Task: estimate the r²SCAN+U shifted to the HSE06 gap result for MgW2O6 (Pmn21).
Answer: index of refraction along a at a wavelength of 589 nm 2.78, refractive index nb at 589 nm 1.83 and refractive index at 589 nm for light polarized along c 1.54

Q: What does r²SCAN shifted to the HSE06 gap give for Na2SnTeO6 (P-31c)?
A: The no(589 nm) is 1.80 and the refractive index at 589 nm for light polarized along c is 1.74.

Q: What does r²SCAN shifted to the HSE06 gap+SOC give for rhombohedral Na2TlYCl6 (R-3)?
A: The no(589 nm) is 1.76 and the refractive index at 589 nm for light polarized along c is 1.75.

Q: What does r²SCAN shifted to the HSE06 gap give for orthorhombic CaGeS2 (Pmc2_1)?
A: The index of refraction along a at a wavelength of 589 nm is 3.99, the refractive index nb at 589 nm is 3.09 and the refractive index at 589 nm for light polarized along c is 3.10.

Q: What does r²SCAN+rVV10 shifted to the HSE06 gap give for tetragonal TiF4 (titanium tetrafluoride) (I4/mmm)?
A: The no(589 nm) is 1.62 and the refractive index at 589 nm for light polarized along c is 1.90.

Q: What does r²SCAN+rVV10 shifted to the HSE06 gap give for rhombohedral KYPo2 (R-3m)?
A: The no(589 nm) is 3.32 and the refractive index at 589 nm for light polarized along c is 2.83.

Q: What does r²SCAN shifted to the HSE06 gap+SOC give for tetragonal ordered BiOI0.25Cl0.75 (P4mm)?
A: The no(589 nm) is 2.79 and the refractive index at 589 nm for light polarized along c is 2.52.

Q: What does r²SCAN shifted to the HSE06 gap give for tetragonal Pd2PoO4 (I4_1/a)?
A: The no(589 nm) is 3.56 and the refractive index at 589 nm for light polarized along c is 3.35.

Q: What does r²SCAN+rVV10 shifted to the HSE06 gap give for Ba2SrThSe7 (Imm2)?
A: The index of refraction along a at a wavelength of 589 nm is 2.75, the refractive index nb at 589 nm is 2.65 and the refractive index at 589 nm for light polarized along c is 2.64.

Task: estimate the r²SCAN+rVV10 shifted to the HSE06 gap result for Cs2Li2SnCl6 (C2/m).
Answer: index of refraction at 589 nm along a principal axis tilted 6° from a 1.77, refractive index nb at 589 nm 1.78 and index of refraction at 589 nm almost perpendicular to the ab-plane 1.81

Task: estimate the r²SCAN shifted to the HSE06 gap result for monoclinic Ca2Mg(BO3)2 (C2/m).
Answer: principal refractive index at 589 nm (axis inclined 9° to c) 1.68, refractive index nb at 589 nm 1.74 and principal refractive index at 589 nm (axis close to the bc-plane normal) 1.76

Task: estimate the r²SCAN+U shifted to the HSE06 gap result for triclinic MgVP2O7 (P-1).
Answer: principal refractive index at 589 nm (axis inclined 32° to c) 1.68, index of refraction at 589 nm along a principal axis tilted 49° from a 1.69 and refractive index at 589 nm for light polarized at 30° to b 1.70

Task: estimate the r²SCAN+rVV10 shifted to the HSE06 gap result for monoclinic Pb4(CO3)Cl6·H2O (P2_1/m).
Answer: principal refractive index at 589 nm (axis inclined 38° to c) 2.13, refractive index nb at 589 nm 2.18 and index of refraction at 589 nm along a principal axis tilted 40° from a 2.20

Task: estimate the r²SCAN+U shifted to the HSE06 gap result for monoclinic Sr2TmMoO6 (C2/m).
Answer: refractive index at 589 nm for light polarized at 29° to b 2.20, principal refractive index at 589 nm (axis inclined 38° to c) 2.20 and index of refraction at 589 nm along a principal axis tilted 62° from a 2.27

Q: What does r²SCAN shifted to the HSE06 gap give for orthorhombic FrRb2F3 (Immm)?
A: The index of refraction along a at a wavelength of 589 nm is 1.51, the refractive index nb at 589 nm is 1.51 and the refractive index at 589 nm for light polarized along c is 1.50.

Task: estimate the r²SCAN+rVV10 shifted to the HSE06 gap result for Na2PbUTe4 (P2/m).
Answer: index of refraction at 589 nm along a principal axis tilted 30° from a 2.89, principal refractive index at 589 nm (axis inclined 11° to c) 3.47 and refractive index nb at 589 nm 4.13